Calculated properties

Compound & System & Theory & Remark & Result \\
\hline
hydroxylated monoclinic ZrO2(-111), with 4.5 bridging OH per nm², carrying the product of O-H* + Ru(dmpd)2 → O-Ru(dmpd)* + Hdmpd & reaction Ru(dmpd)* + H2 → RuH* + Hdmpd, A = 1.33 nm² per cell & r2SCAN+rVV10 & a structure isn't fully relaxed; the precursor's own reaction is doubtful & length of the Ru-H bond created by the reaction, measured in the product 1.56 Å \\
clean Mo(110) surface & MoCl5 adsorbed on a full inhibitor layer of (dimethylamino)dimethyl(octyl)silane (bound by SiMe2(nOct)(NMe2) → SiC12H28N* + ½ H2; 2.6 per nm²), less one molecule per cell,, A = 1.54 nm² per cell & transition-state theory on rev-vdW-DF2//r2SCAN+rVV10 & not checked against measurements; the inhibitors move aside, over an unknown barrier; with estimated vibrations & kB T² d ln k_des/dT for molecular desorption at 400 °C 6.21 eV; log10 of the molecular desorption rate constant in s⁻¹ at 250 °C -41.8; log10 of the molecular desorption rate constant in s⁻¹ at 400 °C -28.4; log10 of the molecular desorption rate constant in s⁻¹ at 550 °C -20.0 \\
pristine TiN(100) & reaction [C7H6O]* + Mo(CO)6 → [C7H6O]Mo(CO)5* + CO at a full inhibitor layer of benzaldehyde (bound by benzaldehyde → benzaldehyde*; 2.2 per nm²), less one molecule per cell,, A = 1.78 nm² per cell & r2SCAN+rVV10 & not checked against measurements; its electronic state is in doubt & energy of the adsorbed products relative to the separated reactants -0.57 eV; reaction energy including product desorption, relative to the separated reactants -0.24 eV \\
amorphous Si3N4 film surface with NH2 and NH site densities of 4.3 and 4.3 nm⁻², respectively & inhibitor layer of octylphosphonic acid (bound by OctPO3H2 + NH2* → PC8H18O3* + NH3), A = 1.16 nm² per cell & ωB97M-V//r2SCAN+rVV10 & r2SCAN+rVV10 missed its lab check on layers' densities and losses; one patch of a glass that a learned potential made; the slab has a lower form & areal density at saturation (limit: no sites left, or further molecules bound more than 0.9 eV less strongly than the first) 4.3 molecules per nm² \\
bare W(110) & reaction Hf(NMe2)4 → C8H23HfN4* + H* (by C-H scission; Hf(NMe2)4 = tetrakis(dimethylamido)hafnium) at a full inhibitor layer of acetone (bound by acetone → C3H5O* + ½ H2; 4.7 per nm²), 1.48 nm² cell, gas at 10 Pa & transition-state theory on rev-vdW-DF2//r2SCAN+rVV10 & not checked against measurements; an unconfirmed saddle; with estimated vibrations & log10 of the first-order rate constant for reaction of the adsorbed species, in s⁻¹, at 250 °C -8.3 \\
model of the native oxide film on cobalt, wurtzite CoO(0001) with bridging OH at a surface density of 5.7 nm⁻² & Hf(NO3)4 adsorbed, A = 1.40 nm² per cell & r2SCAN+rVV10 & includes a rearrangement of the surface; the adsorbed molecule has a nearly broken bond & dipole moment change per cell upon adsorption (positive end outward = positive) -0.41 e Å; zero-point correction to the adsorption energy, ΔE_ZPE 0.00 eV; adsorption entropy ΔS_ads at 250 °C and 1 bar, harmonic approximation -201 J/(mol K) \\
Si0.5Ge0.5(100)-(2×1) surface with one H per dimer atom versus an amorphous SiO2 surface with 4.1 OH per nm² & initial uptake of RuO4 with no inhibitor, under 10 Pa of precursor & transition-state theory on HSE06-D3(BJ)//r2SCAN+rVV10 (no better than guessing on published processes) & r2SCAN+rVV10 missed its lab check on sticking probabilities; first steps on ideal surfaces, not a film's selectivity; one patch of a glass that a learned potential made; the limits are for a further step that takes 1 s or no time; the slab has a lower form; this approach missed its lab check on selectivity & lower bound on log10 of the ratio of the uptake rate on H-terminated SiGe to that on SiO2 at 150 °C 13.2; lower bound on log10 of the ratio of the uptake rate on H-terminated SiGe to that on SiO2 at 250 °C 11.2; lower bound on log10 of the ratio of the uptake rate on H-terminated SiGe to that on SiO2 at 350 °C 9.7; log10 relative uptake rate on H-terminated SiGe vs. SiO2 at 150 °C (upper limit) 24.9; log10 relative uptake rate on H-terminated SiGe vs. SiO2 at 250 °C (upper limit) 22.9; log10 relative uptake rate on H-terminated SiGe vs. SiO2 at 350 °C (upper limit) 21.4 \\
bare CoSi2(111) with the surface stacking sequence Si/Co/Si & tricarbonyl(trimethylenemethane)ruthenium adsorbed on a full inhibitor layer of (dimethylamino)trimethylsilane (bound by SiMe3(NMe2) → SiC5H14N* + H*; 2.7 per nm²), 1.10 nm² supercell, gas pressure 10 Pa & transition-state theory on rev-vdW-DF2//r2SCAN+rVV10 & not checked against measurements; with estimated vibrations & log10(θ) at adsorption-desorption equilibrium for the intact molecule, 250 °C, reactions ignored -10.3 \\
a-Al2O3 (7.2 OH/nm²) bearing O-MoO2Br* from O-H* + MoO2Br2 → O-MoO2Br* + HBr & reaction MoO2Br* + H2 → MoHO2* + HBr, A = 1.11 nm² per cell & r2SCAN+rVV10 & one patch of a glass that a learned potential made; the slab has a lower form & Bader charge of the reacting Mo atom at the transition state 2.54 e; Bader charge of the reacting Br atom at the transition state -0.41 e \\
a-HfO2 with an OH site density of 6.7 sites/nm² & reaction O-H* + Hf(NMe2)4 → O-Hf(NMe2)3* + HNMe2 (Hf(NMe2)4 = tetrakis(dimethylamido)hafnium) at a full inhibitor layer of (dimethylamino)dimethyl(3,3,3-trifluoropropyl)silane (bound by SiMe2(C2H4CF3)(NMe2) + H* → SiC5H10F3* + C2H7N; 1.7 per nm²), less one molecule per cell,, A = 1.19 nm² per cell & r2SCAN+rVV10 & not checked against measurements; one patch of a glass that a learned potential made & energy of the adsorbed products relative to the separated reactants -1.38 eV; reaction energy including product desorption, relative to the separated reactants -1.92 eV \\
amorphous Si2N2O with surface coverages of 1.7 nm⁻² for NH2, 3.4 nm⁻² for OH and 3.4 nm⁻² for NH & bis(cyclopentadienyl)ruthenium adsorbed, 1.18 nm² supercell, gas pressure 10 Pa & transition-state theory on rev-vdW-DF2//r2SCAN+rVV10 & not checked against measurements; one patch of a glass that a learned potential made; the slab has a lower form & log10(θ) at adsorption-desorption equilibrium for the intact molecule, 250 °C, reactions ignored -6.9 \\
clean Ru(0001) surface & reaction MoO2Cl2 → MoOCl2* + O* at a full inhibitor layer of butanal (bound by butanal → C4H7O* + ½ H2; 3.8 per nm²), 1.57 nm² supercell, gas pressure 10 Pa & transition-state theory on rev-vdW-DF2//r2SCAN+rVV10 & not checked against measurements; a higher saddle may lie on the way; an unconfirmed saddle; the inhibitors move aside, over an unknown barrier; the product can fall back, so it assumes a further step that takes 1 s; with estimated vibrations & log10(net TOF / s⁻¹) at 250 °C, without competing reactions -3.1; log10(net TOF / s⁻¹) at 400 °C, without competing reactions -5.5; log10(net TOF / s⁻¹) at 550 °C, without competing reactions -6.9 \\
a-WO3 with 4.1 OH/nm² (W native oxide model) & bis(ethylcyclopentadienyl)ruthenium adsorbed on a full inhibitor layer of 3-hexyne (bound by hexyne + H* → C6H11*; 2.7 per nm²), less one molecule per cell,, 1.46 nm² supercell, gas pressure 10 Pa & transition-state theory on r2SCAN+rVV10 & not checked against measurements; one patch of a glass that a learned potential made; with estimated vibrations & log10(θ) at adsorption-desorption equilibrium for the intact molecule, 250 °C, reactions ignored -6.1 \\
a-MoO3 surface (4.1 OH nm⁻²) representing the native oxide of molybdenum & reaction [C4H9O3P]H* + Ru(EtCp)2 → [C4H9O3P]Ru(EtCp)* + EtCpH (Ru(EtCp)2 = bis(ethylcyclopentadienyl)ruthenium) at a full inhibitor layer of butylphosphonic acid (bound by BuPO3H2 + OH* → PC4H10O3* + H2O; 3.4 per nm²), A = 1.46 nm² per cell & optB88-vdW//r2SCAN+rVV10 & not checked against measurements; its electronic state is in doubt; may be too low, as electrons probably enter the slab's coarsely sampled conduction band; one patch of a glass that a learned potential made & ETS − E(separated reactants) 1.31 eV; activation barrier from the adsorbed state 2.37 eV; reaction energy including product desorption, relative to the separated reactants 1.85 eV \\
SiOCH, modeled as methylated amorphous SiO2 with 2.8 Si-CH3 and 1.4 OH per nm² & reaction O-[C3H9Si]* + AlHMe2 → O-AlHMe* + [C3H9Si]Me (AlHMe2 = hydridodimethylaluminium) at a full inhibitor layer of (dimethylamino)trimethylsilane (bound by SiMe3(NMe2) + H* → SiC3H9* + C2H7N; 0.7 per nm²), 1.45 nm² supercell, gas pressure 10 Pa & transition-state theory on r2SCAN+rVV10 & not checked against measurements; one patch of a glass that a learned potential made; the slab may have a lower form; with estimated vibrations & log10 of the frequency factor for reaction of the adsorbed molecule in s⁻¹ at 250 °C 12.2; log10 of the first-order rate constant for reaction of the adsorbed species, in s⁻¹, at 250 °C -1.2 \\
clean Co(0001) surface & reaction Mo(NtBu)2(NMe2)2 → Mo(NtBu)(NMe2)2* + NtBu* (Mo(NtBu)2(NMe2)2 = bis(tert-butylimido)bis(dimethylamido)molybdenum), 1.47 nm² supercell, gas pressure 10 Pa & transition-state theory on optB88-vdW//r2SCAN+rVV10 & r2SCAN+rVV10 missed its lab check on sticking probabilities; a higher saddle may lie on the way & log10(net TOF / s⁻¹) at 150 °C, without competing reactions 4.2; log10(net TOF / s⁻¹) at 250 °C, without competing reactions 4.1; log10(net TOF / s⁻¹) at 350 °C, without competing reactions 4.1; log10(net TOF / s⁻¹) at 450 °C, without competing reactions 4.0 \\